Computed values

r²SCAN predicts that N₂TeZr₂ (P6₃/mmc, hexagonal) has an electronic DOS in a window of about ±0.2 eV centered on the Fermi energy of 0.091 states/eV per atom.
HSE12 predicts that the (101̄0) B₆HfSc₂ surface (P6/mmm, hexagonal) (14.1 Å film) has an electronic DOS in a window of about ±0.2 eV centered on the Fermi energy of 0.197 states/eV per atom.
LDA gives the (110) surface of Nb2WMo (F-43m) (6.8 Å film) (remark: doubtful) an electronic DOS in a window of about ±0.2 eV centered on the Fermi energy of 1.071 states/eV per atom.
GGA-PBEsol gives the (010) Ni₂Sc₂Zn surface (Immm, orthorhombic) (10.2 Å film) an electronic DOS in a window of about ±0.2 eV centered on the Fermi energy of 0.845 states/eV per atom.
v2-sregTM gives the (010) MoTi surface (Pmmn, orthorhombic) (7.9 Å film) an electronic DOS in a window of about ±0.2 eV centered on the Fermi energy of 1.111 states/eV per atom.
N12 predicts that TaW₂ (C2/m, monoclinic) has an electronic DOS in a window of about ±0.2 eV centered on the Fermi energy of 0.424 states/eV per atom.
GGA-PBEsol gives the (110) AlMgPt₂ surface (P4/mmm, tetragonal) (10.2 Å film) an electronic DOS in a window of about ±0.2 eV centered on the Fermi energy of 0.393 states/eV per atom.
GGA-PBEsol gives a (100) film of RuIn3 (about 10 Å thick, with Al for the outermost In) an electronic DOS in a window of about ±0.2 eV centered on the Fermi energy of 0.484 states/eV per atom.